DFT results

Crystal & System & Theory & Remark & Mean ICOHP of the intact back bonds to C before the modification (surface C bonded to 1 Cl of the added atoms) [eV] & Mean ICOHP of the intact back bonds to C after the modification (surface C bonded to 1 Cl of the added atoms) [eV] \\
\hline
initially clean diamond(100)-(2×1) with symmetric dimers after adsorption of 2.0 Cl atoms per nm² & lateral cell area of 1.01 nm² & r²SCAN+rVV10 & from a provisional projection; r2SCAN+rVV10's magnetism here may be an artefact & -12.84 & -10.07 \\